DFT results

According to r2SCAN, O$_{N}$ (next to 2 Hf and 4 Ti) in ordered Hf$_{0.5}$Ti$_{3.5}$CN (Pmm2) (on 1 of 6 sublattice sites) has a density of states within about 0.4 eV of the Fermi energy of 0.522 states/eV per atom.